DFT results

[r²SCAN+rVV10] amorphous Si3N4 with 4.3 NH2 and 4.3 NH per nm², reaction N-H* + Ru(EtCp)2 → N-Ru(EtCp)* + EtCpH (Ru(EtCp)2 = bis(ethylcyclopentadienyl)ruthenium), 1.16 nm² cell (remark: its edge-sharing tetrahedra may be unusually reactive; one patch of a glass that a learned potential made; the slab has a lower form): bond distance of the new Ru-N bond in the final state = 1.99 Å
[r²SCAN+rVV10] AlN(0001) fully covered by NH2 and NH3 in a 3:1 ratio, one per top Al site, reaction N-H* + Ru(acac)3 → N-Ru(acac)2* + Hacac (Ru(acac)3 = tris(acetylacetonato)ruthenium), A = 1.00 nm² per cell (remark: the polar slab has an unscreened field): bond distance of the new Ru-N bond in the final state = 1.99 Å
[r²SCAN+rVV10] TiN(111):NH (one NH in each N site of the next layer to grow), reaction N-H* + Ru(EtCp)2 → N-Ru(EtCp)* + EtCpH (Ru(EtCp)2 = bis(ethylcyclopentadienyl)ruthenium), A = 0.93 nm² per cell: bond distance of the new Ru-N bond in the final state = 2.05 Å